First-principles data

compound; symmetry; theory; formation energy [eV/atom]
Sn2AuPt; P-3m1; optB86b-vdW; -0.38